DFT results

| crystal | space group | system | functional | result |
|---|---|---|---|---|
| FePtGe2 | P21 | +1.2% (001) biaxial strain | DFT-r2SCAN | calculated band gap 0.0 eV |
| AgFeMn2O6 | R3 | - | SevenNet-l3i5 (machine-learned potential) | shear modulus (Hill average) 42.33 GPa; Young's modulus (Hill average) 115.5 GPa; elastic constant C11 222.8 GPa; elastic constant C12 116.3 GPa; elastic constant C13 101.2 GPa; elastic constant C33 202.9 GPa |